Computed values

We ran GW (G0W0 from PBE) on LaAlInN3 (space group P3m1) and found that its calculated band gap is 1.02 eV.
We ran GGA-PBEsol on hexagonal Co₆ZrSiGe₅ (space group #183) (+3% biaxial strain in the (0001) plane, other dimensions held) and found that its energy relative to the unstrained cell is 27.56 meV/atom and its mean in-plane stress, positive in tension is 10.97 GPa.
We ran optB86b-vdW+U on trigonal MgZnO₂ (space group #164) (remark: doubtful) and found that its hole mass (harmonic mean over directions) is 1.632 m_e.
We ran r2SCAN meta-GGA on hexagonal CoSi (space group #194) (started as wurtzite) and found that its density of states within about 0.2 eV of the Fermi level is 0.809 states/eV per atom and its energy relative to the P213 structure is 732.1 meV/atom.